We ran r²SCAN on Be2GeSiAs4 (space group Pc) and found that its electronic permittivity by r2SCAN is 10.32.
We ran r²SCAN on CuS3ScSr (space group Cmcm, No. 63) and found that its electronic permittivity by r2SCAN is 6.82.
When YSbO3 (space group P21/c) is calculated with r²SCAN, the electronic permittivity by r2SCAN is 4.04.
When ordered GeTe0.4S1.6 (space group I-4, No. 82) is calculated with r²SCAN, the electronic permittivity by r2SCAN is 6.01.
When Zn2GaSbN4 (space group P-3m1) is calculated with r²SCAN, the electronic permittivity by r2SCAN is 7.59.
When alacranite (As8S9) (space group P2/c) is calculated with r²SCAN, the electronic permittivity by r2SCAN is 5.88.
When Sm4CdZnPd2O12 (space group P-1) is calculated with r²SCAN, the electronic permittivity by r2SCAN is 6.34.
When Sb2AsI9Br6Cl18 (space group P-1) is calculated with r²SCAN, the electronic permittivity by r2SCAN is 4.96.
When Ag3Te4V (space group P-43m, No. 215) is calculated with r²SCAN, the electronic permittivity by r2SCAN is 7.72.
When Ge2O6Ti (space group Pbcn, No. 60) is calculated with r²SCAN, the electronic permittivity by r2SCAN is 5.02.
We ran r²SCAN on SrMgTe2 (space group R-3m) and found that its electronic permittivity by r2SCAN is 6.35.
We ran r²SCAN on Ba7I2F12 (space group I4/mmm) and found that its electronic permittivity by r2SCAN is 2.65.